| crystal | space group | case | theory | strain normal to the (110) plane [%] |
|---|---|---|---|---|
| niobium phosphide (NbP) | I41md, no. 109 | biaxially strained by -1.5% in the (110) plane | PBEsol | 0.692 |
| potassium tetrafluoroargentate(II) (K2AgF4) | I4/mmm, no. 139 | biaxially strained by +1.5% in the (110) plane | r²SCAN | -1.971 |
| La3 Si2 | P4/mbm, no. 127 | biaxially strained by -1% in the (110) plane | PBE | 1.085 |
| collapsed tetragonal Ca122 | - | biaxially strained by -1.6% in the (110) plane | PBEsol | 0.881 |
| Si2 Sn1 | I-4m2, no. 119 | biaxially strained by -1.6% in the (110) plane | r²SCAN | 1.280 |
| InGa3Al2N6 | P-4m2 | -2.25% biaxial strain in the (110) plane | PBE | 2.303 |
| O8 Sc1 Si2 Ta1 | I-4m2, no. 119 | biaxially strained by +1.5% in the (110) plane | PBEsol | -1.721 |
| InGaPAs | P-4m2 | -3.6% biaxial strain in the (110) plane | PBE | 3.379 |